## tetragonal CoI2 in I-42d
r2SCAN+rVV10 fit to orders, Monte Carlo results
Néel temperature from energy mapping: 130 K
lab value: CoI2 (CdI2 type, P-3m1): Néel temperature 12 K

## tetragonal Sm3Bi in I-4
DFT (r2SCAN) results
formation enthalpy: -0.56 eV atom⁻¹